Simulation summary

We ran HISS on an N vacancy near the h-BN/monolayer MoS2 interface (1.8 Å into the h-BN from interface 1, at a site bonded to 3 B) (remark: one site in one model; shallow levels aren't counted) and found that its stable charge across the gap of monolayer MoS2 is 1 e.

When interstitial H near the interface of amorphous HfO2 on monolayer MoS2 (0.3 Å into the monolayer MoS2 from interface 1, bonded to 1 O at charge +1, bonded to 1 Hf at charge -1) is calculated with HISS (remark: one site in one model; shallow levels aren't counted), the stable charge across the gap of monolayer MoS2 is 1 e.